Simulation summary

We ran HSEsol on Au2In2Sb [P3m1] (pressure: 3 GPa) and found that its density of states within about 0.2 eV of the Fermi level is 0.323 states/eV per atom.
We ran SOGGA on CsCoS2 [Immm] (biaxial ε_∥ = -1.5%, (100) plane) and found that its density of states within about 0.2 eV of the Fermi level is 0.849 states/eV per atom, its spin polarisation near the Fermi level is -30.27 % and its largest spin moment on one atom is 0.704 μB.
When Ti2Fe2Rh2SiAl [P-4m2] (on the lattice of Ti2Fe2Rh2GaAl) is calculated with r2SCAN, the density of states within about 0.2 eV of the Fermi level is 0.410 states/eV per atom, the spin polarisation near the Fermi level is 99.38 % and the largest spin moment on one atom is 0.923 μB.
We ran LDA on CoPtNi2Si4 [I4mm] (I4mm ordered phase, 20% dissimilar pairs) (remark: doubtful: it includes the strain energy of another functional's geometry) and found that its energy relative to the I4mm order with 100% unlike pairs is 2.945 meV/atom.
When Ga2BN2Sb [P3m1] is calculated with r2SCAN+rVV10, the volume is 14.0 Å³ per atom.
When VWS3Se [P3m1] (pressure: 8 GPa) is calculated with HSE06+D3(BJ), the net magnetic moment is 0.16 μB per atom.
We ran PBEsol on ordered Mg0.5Zn0.5LaGe [Immm] (lattice parameters set to MgZnLa2Sn2 values) and found that its elastic Debye temperature is 260.1 K.
When Pb3Zn2S5 [I4/mmm] is calculated with PBEsol (remark: without LO-TO splitting), the highest zone-center phonon frequency is 362 cm⁻¹.
We ran r2SCAN on VCo3Pd2 [C2/m] (remark: doubtful) and found that its density of states within about 0.2 eV of the Fermi level is 0.798 states/eV per atom, its spin polarisation near the Fermi level is -57.48 % and its largest spin moment on one atom is 1.795 μB.
When hexagonal SrNiO3 [P6_3/mmc] (pressure: 6 GPa) is calculated with HSE06, the calculated smallest direct gap is 3.198 eV and the median energy of the optical transitions is 5.542 eV.
We ran PBEsol on ThRhAs [F-43m] (remark: doubtful) and found that its mean electronic relative permittivity is 21.15 and its long-wavelength refractive index (mean over directions) is 4.598.
We ran r2SCAN on CoCuAl6 [P-6m2] (remark: doubtful) and found that its density of states within about 0.2 eV of the Fermi level is 0.340 states/eV per atom.